Simulation summary

Q: What does DFT (r2SCAN) give for Pd<sub>14</sub>ZnBi intermetallic in P4/mmm, No. 123?
A: The average Bader volume per Pd atom is 15.5 Å³, the average Bader volume per Zn atom is 11.6 Å³ and the average Bader volume per Bi atom is 17.1 Å³.

Task: estimate the DFT (r2SCAN) result for YSc<sub>5</sub>Rh<sub>4</sub> intermetallic in P4/mmm, No. 123.
Answer: average Bader volume per Y atom 30.2 Å³, average Bader volume per Sc atom 12.3 Å³ and average Bader volume per Rh atom 24.6 Å³

Task: estimate the r2SCAN+U+rVV10 result for NH<sub>4</sub>V<sub>3</sub>O<sub>7</sub> in P-1, No. 2.
Answer: average Bader volume per N atom 14.7 Å³, average Bader volume per H atom 2.7 Å³, average Bader volume per V atom 7.0 Å³ and average Bader volume per O atom 14.1 Å³

Q: What does DFT (r2SCAN) give for Ti<sub>2</sub>PdPtSn<sub>2</sub> intermetallic in Pm, No. 6?
A: The average Bader volume per Ti atom is 11.4 Å³, the average Bader volume per Pd atom is 23.3 Å³, the average Bader volume per Pt atom is 26.6 Å³ and the average Bader volume per Sn atom is 22.6 Å³.

Q: What does r2SCAN+rVV10 give for C2H8Mn2N2Se2 in Pbca?
A: The average Bader volume per N atom is 13.5 Å³, the average Bader volume per H atom is 5.7 Å³, the average Bader volume per Mn atom is 14.5 Å³, the average Bader volume per C atom is 7.9 Å³ and the average Bader volume per Se atom is 36.2 Å³.

Task: estimate the DFT (r2SCAN) result for Fe<sub>4</sub>Pd<sub>3</sub>Pt intermetallic in Pmma, No. 51.
Answer: average Bader volume per Fe atom 10.8 Å³, average Bader volume per Pd atom 16.1 Å³ and average Bader volume per Pt atom 18.5 Å³

Q: What does r2SCAN+U give for SrCoC<sub>2</sub>O<sub>6</sub> in P-1, No. 2?
A: The average Bader volume per Sr atom is 16.9 Å³, the average Bader volume per Co atom is 9.2 Å³, the average Bader volume per C atom is 3.2 Å³ and the average Bader volume per O atom is 13.9 Å³.

Task: estimate the DFT (r2SCAN) result for Cr<sub>4</sub>Rh<sub>2</sub>Ir<sub>3</sub> intermetallic in C2/m, No. 12.
Answer: average Bader volume per Cr atom 9.8 Å³, average Bader volume per Rh atom 15.4 Å³ and average Bader volume per Ir atom 17.6 Å³